DFT results

FeCo3Al2 (space group No. 123) | r2SCAN | mean atoms-in-molecules (AIM) basin volume for Fe 10.6 Å^3 | mean atoms-in-molecules (AIM) basin volume for Co 15.8 Å^3 | mean atoms-in-molecules (AIM) basin volume for Al 5.3 Å^3